formula	system	theory	remark	energy released per atom when isolated adatoms aggregate into the cluster (positive if exothermic) [eV]	E_(N−1) + E_1 − E_N (adsorbed clusters and isolated adatom) [eV]	energy per atom above the bulk-metal reference [eV]	cohesive energy per atom of the adsorbed cluster, including its bonding to the surface, vs. free atoms (positive = bound) [eV]	energy to split into supported clusters of 3 and 2 atoms [eV]
Zn_5/graphene	most favorable adsorption geometry found, cluster unreacted with the surface	rev-vdW-DF2	the same calculation in r2SCAN+rVV10 missed its lab check; a larger cell may hold a lower, longer shape	0.14	0.14	0.84	0.27	0.48